{"compound": "TlO3Cl", "space_group": "R3m", "system": "neutral Cl-on-Tl antisite, 35-atom cell", "method": "DFT (PBEsol)", "remark": "doubtful: the moment doesn't fit the electron count, so bands are partly filled on this k-mesh", "total spin magnetic moment of the cell [μB]": 1.794, "largest local magnetic moment (spin contribution) [μB]": 0.410}
{"compound": "Co6Pd", "space_group": "I4/mmm", "system": "(100) surface, 6.3 Å film", "method": "r2SCAN meta-GGA", "calculated electronic band gap [eV]": 0.00}
{"compound": "orthorhombic KMnO4", "space_group": "Pnma", "system": "(001) surface plane, 7.4 Å film", "method": "LDA+U", "remark": "doubtful: it includes the strain energy of another functional's geometry", "γ_surf [J/m^2]": 0.24}
{"compound": "CrCo5", "system": "film, in (100) orientation,, about 7 Å thick ({110} on the underlying cubic axes)", "method": "DFT (PBEsol)", "remark": "doubtful", "work function Φ [eV]": 4.73}
{"compound": "tetragonal CaAl2Te4", "space_group": "P4/nbm", "system": "(100) surface plane, 8.0 Å film", "method": "r2SCAN meta-GGA", "calculated direct gap Eg,dir [eV]": 2.397}
{"compound": "trigonal Y18AgPd11Cu6", "space_group": "P31m", "method": "WC", "DOS within ~0.4 eV of EF [states/eV per atom]": 0.699}
{"compound": "monoclinic Ga4NP2As", "space_group": "Pm", "system": "neutral vacancy on the phosphorus sublattice (site 1 of 2), 32-atom cell, from the pure elements", "method": "r2SCAN+D3(BJ)-ATM", "energy of formation [eV]": 3.00}
{"compound": "rhombohedral Ti2TaNbC3", "space_group": "R3m", "system": "neutral vacancy on the tantalum sublattice, 28-atom cell", "method": "HSE06 hybrid DFT", "DOS within ~0.4 eV of EF [states/eV per atom]": 0.419}
{"compound": "monoclinic Sn2MnTe4", "space_group": "C2/m", "system": "(110) surface plane, 11.7 Å film", "method": "HSEsol", "DOS within ~0.2 eV of EF [states/eV per atom]": 0.365, "spin polarization P close to the Fermi level [%]": -1.18, "largest local magnetic moment (spin contribution) [μB]": 4.343}
{"compound": "ScCoTiSi2", "space_group": "C2/m", "system": "Mn substituting for Co, 1 in 6", "method": "DFT-LDA", "remark": "doubtful: it includes the strain energy of another functional's geometry", "energy of substitution [eV]": 0.77}
{"compound": "trigonal In4NP3", "space_group": "P3m1", "system": "(11-20) surface plane, 4.0 Å film", "method": "HISS", "E_vac − E_CBM [eV]": 3.23}
{"compound": "tetragonal ScCr2Ga4", "space_group": "I4/mmm", "method": "DFT (PBEsol)", "E_form [eV per atom]": -0.30}
{"compound": "monoclinic Al3GaO4", "space_group": "C2", "method": "r2SCAN0", "remark": "doubtful: it includes the strain energy of another functional's geometry", "mixing energy relative to GaO and AlO in the Immm structure [meV atom⁻¹]": -31.52}
{"compound": "trigonal SrAl2H2", "space_group": "P-3m1", "system": "(11-20) surface plane, 9.0 Å film", "method": "vdW-DF-C09", "DOS within ~0.2 eV of EF [states/eV per atom]": 0.383}
{"compound": "SrGe2As2", "space_group": "R-3m", "system": "sheet, 2 layers", "method": "r2SCAN+rVV10", "E_vac − E_CBM [eV]": 3.94}
{"compound": "tetragonal TaRh", "space_group": "P4/mmm", "method": "PET-OMAD-S (machine-learned potential)", "average volume per atom [Å^3/atom]": 15.4}
{"compound": "MgCdTe2", "space_group": "Pmn21", "system": "neutral Mg-on-Cd antisite, 32-atom cell, from the pure elements", "method": "DFT (PBEsol)", "energy of formation [eV]": -0.89}
{"compound": "FeCoB", "space_group": "Ima2", "method": "r2SCAN meta-GGA", "E_form [eV per atom]": -0.24}
{"compound": "tetragonal MgV2O4", "space_group": "I4_1/amd", "system": "cadmium at the vanadium position, 1 in 8", "method": "r2SCAN+rVV10", "remark": "doubtful: the smearing may have much effect on the result", "total spin magnetic moment of the cell [μB]": 1.2}
{"compound": "tetragonal AgCdHgAlTe4", "space_group": "I-4", "method": "HSE06 hybrid DFT", "volumetric mass density [g cm⁻³]": 6.023, "average nearest-neighbor distance [Å]": 2.707, "unit-cell edge length a [Å]": 6.471, "length of lattice vector c [Å]": 12.62, "average distance between Hg and its 4 nearest neighbours [Å]": 2.839, "average distance between Cd and its 4 nearest neighbours [Å]": 2.837}
{"compound": "monoclinic HfTe3", "space_group": "P2_1/m", "method": "HSE06 hybrid DFT", "DOS within ~0.4 eV of EF [states/eV per atom]": 0.218}
{"compound": "orthorhombic Fr2AsP2", "space_group": "Fmmm", "system": "neutral vacancy on the francium sublattice (8-fold site), 30-atom cell, from the pure elements", "method": "r2SCAN meta-GGA", "energy of formation [eV]": 1.85}
{"compound": "orthorhombic PtCo4Ni3", "space_group": "Pmm2", "method": "DFT (PBEsol)", "average volume per atom [Å^3/atom]": 11.1}
{"compound": "orthorhombic Y3LuS3O4", "space_group": "Amm2", "method": "MACE-MPA-0 (machine-learned potential)", "G_VRH [GPa]": 45.09, "polycrystalline Young's modulus (Hill) [GPa]": 116.8, "highest zone-center phonon frequency of the computed cell [cm⁻¹]": 521.8, "mixing energy relative to Y4S3O4 and Lu4S3O4 in the Amm2 structure [meV atom⁻¹]": -0.147, "νH": 0.295, "aggregate compressional wave velocity VP [km s⁻¹]": 5.408}
{"compound": "cubic AgInBi", "space_group": "F-43m", "method": "DFT (PBEsol)", "average volume per atom [Å^3/atom]": 26.1}
{"compound": "monoclinic Ag2Ga2SSe3", "space_group": "C2", "system": "aluminum at the gallium position, 1 in 8", "method": "r2SCAN meta-GGA", "unit-cell edge length a [Å]": 12.27, "cell parameter along the b axis [Å]": 6.017, "length of lattice vector c [Å]": 5.878, "mean dopant-site bond length (CN = 4) [Å]": 2.366, "lattice volume change on a per-atom basis [%]": -0.260}
{"compound": "orthorhombic TiMoNi2Al4", "space_group": "Pmm2", "system": "manganese at the molybdenum position, 1 in 4", "method": "optB88-vdW", "DOS within ~0.4 eV of EF [states/eV per atom]": 0.716, "spin polarization P close to the Fermi level [%]": -5.32, "total spin magnetic moment of the cell [μB]": 0.954, "largest local magnetic moment (spin contribution) [μB]": 2.193}
{"compound": "tetragonal CsMgBi", "space_group": "P4/nmm", "system": "(100) surface plane, 10.0 Å film", "method": "BLYP+D3(BJ)", "E_vac − E_CBM [eV]": 1.70}
{"compound": "orthorhombic Ga8P6AsSb", "space_group": "Amm2", "system": "neutral vacancy on the gallium sublattice (next to 1 As, 2 P and 1 Sb), 32-atom cell", "method": "r2SCAN meta-GGA", "mean outward displacement of first-shell atoms from the defect site [Å]": -0.316, "maximum atomic displacement in the host lattice [Å]": 0.783}
{"compound": "ScFeIrRh", "space_group": "F-43m", "system": "neutral Ir-on-Sc antisite, 32-atom cell, from the pure elements", "method": "SevenNet-0 (machine-learned potential)", "energy of formation [eV]": 2.90}
{"compound": "tetragonal AgTlI2", "space_group": "I4/mcm", "system": "neutral interstitial lithium atom, 32-atom cell, from the pure elements", "method": "DFT (PBEsol)", "energy of formation [eV]": -0.36}
{"compound": "Ba2LaAg6", "system": "film, in (10-10) orientation,, about 7 Å thick ({11-20} on the underlying hexagonal axes)", "method": "DFT (PBEsol)", "work function Φ [eV]": 2.94}